First-principles data

compound; symmetry; functional; mixing enthalpy with respect to P3121 GaPO4 and P3121 GaAsO4 [meV/atom]
Ga3AsP2O12; #5; LDA; 1.139